First-principles data

compound  case  method  remark  result
non-crystalline SiO2 with 4.1 surface OH groups per square nanometer  reaction O-H* + RuCpEt(CO)2 → O-RuEt(CO)2* + CpH (RuCpEt(CO)2 = dicarbonyl(cyclopentadienyl)(ethyl)ruthenium) at a full inhibitor layer of acetic acid (bound by AcOH + OH* → C2H3O2* + H2O; 3.4 per nm²), less one molecule per cell,, 1.45 nm² surface unit cell  HSE06-D3(BJ)//r2SCAN+rVV10  not checked against measurements; one patch of a glass that a learned potential made; the slab has a lower form  transition-state energy (relative to the separated reactants) 0.86 eV; activation barrier (from the adsorbed state) 1.59 eV; shift of the transition-state energy by the inhibitor (inhibited less uninhibited surface, each at its best site) 0.38 eV; reaction energy (from the separated reactants to the adsorbed products) 0.21 eV; reaction energy (from the separated reactants to the separated products) 1.03 eV
pristine Ru(0001)  reaction NiCp2 → C10H9Ni* + H* (by C-H scission; NiCp2 = bis(cyclopentadienyl)nickel) at a full inhibitor layer of aniline (bound by aniline → C6H6N* + ½ H2; 1.9 per nm²), less one molecule per cell,, 1.57 nm² surface unit cell  r2SCAN+rVV10  not checked against measurements; a higher saddle may lie on the way  transition-state energy (relative to the separated reactants) -2.93 eV; activation barrier (from the adsorbed state) 0.36 eV; shift of the transition-state energy by the inhibitor (inhibited less uninhibited surface, each at its best site) 0.81 eV
bare TiN(100)  reaction Co(iPr-amd)2 → C16H33CoN4* + H* (by C-H scission, with the H going to the surface's N; Co(iPr-amd)2 = bis(N,N'-diisopropylacetamidinato)cobalt), 1.78 nm² cell  r2SCAN+rVV10  this method missed its lab check on barriers  transition-state energy (relative to the separated reactants) -1.63 eV
bare Cu(111)  reaction Co(iPr-amd)2 → C16H33CoN4* + H* (by C-H scission; Co(iPr-amd)2 = bis(N,N'-diisopropylacetamidinato)cobalt), 1.48 nm² cell  rev-vdW-DF2//r2SCAN+rVV10  r2SCAN+rVV10 missed its lab check on barriers  transition-state energy (relative to the separated reactants) -0.68 eV
non-crystalline HfO2 with 6.7 surface OH groups per square nanometer  reaction [C2H5O]* + Hf(NEtMe)4 → NEtMe* + [C2H5O]Hf(NEtMe)3 (Hf(NEtMe)4 = tetrakis(ethylmethylamido)hafnium) at a full inhibitor layer of ethanol (bound by EtOH + OH* → C2H5O* + H2O; 5.9 per nm²), less one molecule per cell,, 1.19 nm² surface unit cell  r2SCAN+rVV10  not checked against measurements; from a constrained structure, not a true saddle; one patch of a glass that a learned potential made  transition-state energy (relative to the separated reactants) 1.04 eV
pristine W(110)  reaction Ru(EtCp)2 → C14H17Ru* + H* (by C-H scission; Ru(EtCp)2 = bis(ethylcyclopentadienyl)ruthenium) at a full inhibitor layer of butanethiol (bound by BuSH → C4H9S* + ½ H2; 6.1 per nm²), 1.48 nm² surface unit cell  rev-vdW-DF2//r2SCAN+rVV10  not checked against measurements; from a constrained structure, not a true saddle  transition-state energy (relative to the separated reactants) 5.84 eV; activation barrier (from the adsorbed state) 6.24 eV; shift of the transition-state energy by the inhibitor (inhibited less uninhibited surface, each at its best site) 9.29 eV
non-crystalline Ta2O5 with 4.7 surface OH groups per square nanometer  reaction O-H* + MoCl5 → O-MoCl4* + HCl at a full inhibitor layer of trimethoxy(propyl)silane (bound by Si(nPr)(OMe)3 + H* → SiC5H13O2* + CH4O; 1.6 per nm²), 1.27 nm² surface unit cell  HSE06-D3(BJ)//r2SCAN+rVV10  not checked against measurements; one patch of a glass that a learned potential made; the slab has a lower form  transition-state energy (relative to the separated reactants) 0.01 eV; activation barrier (from the adsorbed state) 1.31 eV; shift of the transition-state energy by the inhibitor (inhibited less uninhibited surface, each at its best site) 2.46 eV; reaction energy (from the separated reactants to the separated products) -0.51 eV